Calculated properties

La2Rh2In in P4/mbm
functional: DFT-r2SCAN
K$_{0}$: 86 GPa

AsTe$_{3}$ in P1, #1
functional: r2SCAN+rVV10
K$_{0}$: 21 GPa

NdSb$_{5}$O$_{12}$ in R$\bar{3}$m, #166
functional: DFT-r2SCAN
K$_{0}$: 99 GPa

Mo$_{3}$GaSi$_{5}$ in Fmm2, #42
functional: DFT-r2SCAN
K$_{0}$: 208 GPa

YAgHfTe$_{4}$ in P2/m, #10
functional: r2SCAN+rVV10
K$_{0}$: 33 GPa

La2NiRuGe2 in P-4m2
functional: DFT-r2SCAN
K$_{0}$: 65 GPa

Sc4ZrN4 in C2/m
functional: DFT-r2SCAN
K$_{0}$: 177 GPa

Ag2MgSiTe4 in No. 82
functional: r2SCAN+rVV10
K$_{0}$: 46 GPa

Hf2Si2SbAs in Pmma
functional: DFT-r2SCAN
K$_{0}$: 122 GPa

Hf$_{2}$TaSe$_{6}$ in P$\bar{3}$1m, #162
functional: r2SCAN+D4
K$_{0}$: 34 GPa

MgO (magnesium oxide) in P6$_{3}$/mmc, #194
functional: DFT-r2SCAN
K$_{0}$: 166 GPa
expt.: MgO (rock-salt, Fm-3m): bulk modulus = 167 GPa (extrapolated to the athermal limit)

BaTb$_{2}$O$_{4}$ in C2/m, #12
functional: DFT-r2SCAN
K$_{0}$: 115 GPa